Computed values

With harmonic transition-state theory on RPBE//rev-vdW-DF2, we obtain for the reaction Co(acac)3* → Co(CH3C(O)CHC(CH2)O)(acac)2* + H* on Co/Si-terminated CoSi(100) precovered with 1.9 N(CH3)2 per nm² (1.56 nm² cell, acac: acetylacetonate) (remark: any barrier to entering the layer is left out; may be too fast, as any rise to the separated fragments isn't counted) a log10 of the reaction probability per collision from the gas (300 °C, if the layer doesn't block it) of -35.8.